compound & symmetry & case & functional & remark & result \\
\hline
hexagonal La2O3 & P-3m1 & -3% (0001) biaxial strain, out-of-plane dimension fixed & PET-MAD-S 1.6 (machine-learned potential) & - & energy relative to the unstrained structure 32.41 meV per atom; mean in-plane stress (negative in compression) -11.41 GPa \\
rhombohedral Sb & R-3m & +4.5% shear strain between [0001] and [1-100] & DFT (LDA) & - & energy relative to the unstrained structure 7.650 meV per atom; shear stress σ_s 1.780 GPa \\
WSSe & P-3m1 & uniaxial strain ε = -1.5% along [11-20] & CHGNet 0.3.0+D3(BJ) (machine-learned potential) & - & energy relative to the unstrained structure 1.152 meV per atom; uniaxial stress σ (positive in tension) -1.548 GPa \\
PbSn4SeTe4 & I4/mmm & +1% (001) biaxial strain & DFT-PBEsol & - & energy relative to the unstrained structure 2.457 meV per atom; mean in-plane stress (negative in compression) 1.272 GPa \\
PdNiGeSi & Pm & shear strain of +1.8% between the [100] and [010] directions & SevenNet-l3i5 (machine-learned potential) & - & energy relative to the unstrained structure 0.660 meV per atom; shear stress σ_s 0.816 GPa \\
Mg2Ni3Ga & R-3m & +3% uniaxial strain along [1-100] & SevenNet-l3i5 (machine-learned potential) & - & energy relative to the unstrained structure 4.450 meV per atom; uniaxial stress σ (positive in tension) 3.404 GPa \\
Au & Fm-3m & +4.5% biaxial strain in the (001) plane & DFT-PBE & doubtful & energy relative to the unstrained structure 4.763 meV per atom \\
Cu2S & Pn-3m & -1.5% (001) biaxial strain & MACE-MPA-0 (machine-learned potential) & - & energy relative to the unstrained structure 0.217 meV per atom; mean in-plane stress (negative in compression) -0.100 GPa \\
Ba2ZrTaO6 & P4/mmm & uniaxial strain ε = +2% along [100] & MACE-MPA-0 (machine-learned potential) & - & energy relative to the unstrained structure 4.142 meV per atom; uniaxial stress σ (positive in tension) 4.379 GPa \\
Sn2Ge3Si3 & Cm & +2% strain along [100], no Poisson relaxation & MACE-MPA-0 (machine-learned potential) & - & energy relative to the unstrained structure 3.519 meV per atom; uniaxial stress σ (positive in tension) 2.216 GPa \\
YSc2InN4 & P2/m & shear strain of +3% between the [100] and [010] directions & DFT-PBE & doubtful: it includes the strain energy of another functional's geometry & energy relative to the unstrained structure 4.701 meV per atom \\
WTi3CN3 & P3m1 & uniaxial strain ε = +1% along [11-20] & CHGNet 0.3.0 (machine-learned potential) & - & energy relative to the unstrained structure 0.719 meV per atom; uniaxial stress σ (positive in tension) 2.299 GPa \\
Ni3Au2Cd3 & Pmmm & +1.6% (001) biaxial strain & DFT-PBE & - & energy relative to the unstrained structure 3.168 meV per atom; mean in-plane stress (negative in compression) 1.897 GPa \\
In8P3As5 & Pm & -2% biaxial strain in the (001) plane & DFT (r2SCAN) & - & energy relative to the unstrained structure 9.472 meV per atom; mean in-plane stress (negative in compression) -2.808 GPa \\
NbMoRuCo & Pmmm & +2.4% (001) biaxial strain, out-of-plane dimension fixed & DFT-PBE & doubtful & energy relative to the unstrained structure 24.94 meV per atom \\
Ca3AsPO8 & R3m & +3% strain along [11-20], no Poisson relaxation & DFT-PBEsol & - & energy relative to the unstrained structure 3.764 meV per atom; uniaxial stress σ (positive in tension) 3.787 GPa \\